Simulation summary

RuO₄* → RuO₃* + O* on Ru(0001) precovered with 7.9 H/nm², 1.02 nm² cell
functional: harmonic transition-state theory on r²SCAN+rVV10//rev-vdW-DF2
remark: the same calculation in rev-vdW-DF2 missed its lab check on clean surfaces' barriers; an adsorbed state may be short-lived; it may split as it lands; no saddle, as the path falls straight to the products; may be too fast, as any rise to the separated fragments isn't counted
log10(k_f/s⁻¹) at 200 °C: 12.9
log10(k_f/s⁻¹) at 300 °C: 12.8
log10(k_f/s⁻¹) at 400 °C: 12.8

Mo(CH₃)Cl* fragmentation step giving MoCl* + CH₃* on an Mo(321) slab
functional: harmonic transition-state theory on optB88-vdW//rev-vdW-DF2
remark: the same calculation in rev-vdW-DF2 missed its lab check on barriers
log10(k_f/s⁻¹) at 200 °C: 10.9
log10(k_f/s⁻¹) at 300 °C: 11.3
log10(k_f/s⁻¹) at 400 °C: 11.5
log10(k_rev/s⁻¹) at 300 °C, per site at unit coverages: 7.5